Within r2SCAN+rVV10, SnAuSe (Pnma, orthorhombic) is found to have an imaginary part of the dielectric constant due to interband transitions at 3 eV of 20 and an imaginary part of the dielectric constant due to interband transitions at 5 eV of 5.8.
Within r2SCAN, Sn6NiSr2 (P-3m1, trigonal) is found to have an imaginary part of the dielectric constant due to interband transitions at 3 eV of 14 and an imaginary part of the dielectric constant due to interband transitions at 5 eV of 5.6.
Within r2SCAN, Zn2Ag2Sr (I4/mmm, tetragonal) is found to have an imaginary part of the dielectric constant due to interband transitions at 3 eV of 3.1 and an imaginary part of the dielectric constant due to interband transitions at 5 eV of 3.8.
SrAu2ZnSi (I-4m2) was studied in r2SCAN, where its imaginary part of the dielectric constant due to interband transitions at 3 eV equals 7.5 and its imaginary part of the dielectric constant due to interband transitions at 5 eV equals 4.6.
Within r2SCAN, β-Th is found to have an imaginary part of the dielectric constant due to interband transitions at 3 eV of 13 and an imaginary part of the dielectric constant due to interband transitions at 5 eV of 3.4.
Within r2SCAN, Al4Ga3Ag2 (C2/m, monoclinic) is found to have an imaginary part of the dielectric constant due to interband transitions at 0.5 eV of 214, an imaginary part of the dielectric constant due to interband transitions at 0.75 eV of 117, an imaginary part of the dielectric constant due to interband transitions at 1 eV of 70, an imaginary part of the dielectric constant due to interband transitions at 1.25 eV of 53, an imaginary part of the dielectric constant due to interband transitions at 1.5 eV of 37 and an imaginary part of the dielectric constant due to interband transitions at 2 eV of 24.
Zn2YbAs2 (P-3m1, trigonal) was studied in r2SCAN, where its imaginary part of the dielectric constant due to interband transitions at 3 eV equals 13 and its imaginary part of the dielectric constant due to interband transitions at 5 eV equals 13.
Within r2SCAN, Sn2AgSr (Cmcm, orthorhombic) is found to have an imaginary part of the dielectric constant due to interband transitions at 0.5 eV of 25, an imaginary part of the dielectric constant due to interband transitions at 0.75 eV of 18, an imaginary part of the dielectric constant due to interband transitions at 1 eV of 21, an imaginary part of the dielectric constant due to interband transitions at 1.25 eV of 15, an imaginary part of the dielectric constant due to interband transitions at 1.5 eV of 13 and an imaginary part of the dielectric constant due to interband transitions at 2 eV of 12.